ZrO2 (P21/c): calculated and measured properties

### Lattice thermal conductivity at 300 K
| source | value | notes |
|---|---|---|
| lab | 7.1 W/(m K) | thermal conductivity, monoclinic, ceramic, 298 K |
| Boltzmann equation in PET-MAD, on a structure that the potential relaxed and DFT didn't, by the Boltzmann equation in a learned potential | 10.07 W/(m K) | calculated |